Calculated properties

Ba2AsTe4 (P21/m) by r2SCAN+rVV10 -> total DOS at the Fermi energy calculated with SOC 0.17 per eV per atom
MnRh₄V₃ (Pmc2₁, no. 26) by r2SCAN -> DOS at the Fermi level 0.64 per eV per atom
InRh₆Sc₅ (Immm, no. 71) by r2SCAN -> ΔEf -1.0 eV per atom
Mg₂MnO₆Ta (P2₁/m, no. 11) by r2SCAN+U -> Mn 3d orbital occupancy per atom 4.9, DOS-weighted average of E − E_VBM over occupied Mn 3d states -3.80 eV, Ta 5d orbital occupancy per atom 2.4, DOS-weighted average of E − E_VBM over occupied Ta 5d states -5.19 eV, O 2p orbital occupancy per atom 5.1, DOS-weighted average of E − E_VBM over occupied O 2p states -3.54 eV
Nb4VSi3 (I4/mcm) by r2SCAN -> resistivity × MFP, worst axis 26.5 ×10⁻¹⁶ Ω m²
ordered Cs₀.₈Rb₀.₂F (I4/m, no. 87) by r2SCAN -> energy offset between the first and second valence bands 0.00 eV
Li₃PaSe₄ (P2/c, no. 13) by r2SCAN -> volume 22 A^3/atom
Ba2AgGaS4 (P21/c) by r2SCAN+rVV10 -> second-order elastic constant C44 12.0 GPa, second-order elastic constant C55 33.4 GPa, second-order elastic constant C66 21.1 GPa, second-order elastic constant C15 -2.0 GPa, second-order elastic constant C25 -1.5 GPa, second-order elastic constant C35 -0.6 GPa
MgWB4 (P6/mmm) by r2SCAN -> reflectance (λ = 450 nm) 41 %, reflectance (λ = 550 nm) 44 %, reflectance (λ = 633 nm) 57 %, reflectance (λ = 650 nm) 59 %
La₆Mg₅Sn (Cmmm, no. 65) by r2SCAN -> distance between the nearest lanthanum and magnesium atoms 3.37 Å, distance between the nearest lanthanum and tin atoms 3.41 Å
AlNNiSc (P4/nmm, no. 129) by r2SCAN -> B0 153 GPa
Cu2MgTiSe4 (I-42m) by HSE06 -> theoretical energy band gap 1.7 eV
AgCuIn2Se4 (I-4) by r2SCAN+rVV10 -> energy offset between the first and second valence bands 0.00 eV
GaMnY (Pnma, no. 62) by r2SCAN -> resistivity × MFP, worst axis 52.7 ×10⁻¹⁶ Ω m²
HfRu₄Y₃ (R3̄m, no. 166) by r2SCAN -> ΔEf -0.4 eV per atom
Ag3Te (Pm-3m) by r2SCAN -> plasma frequency 5.83 eV, rms electron group velocity at EF 11.2 ×10⁵ m/s, ρλ 16.8 ×10⁻¹⁶ Ω m²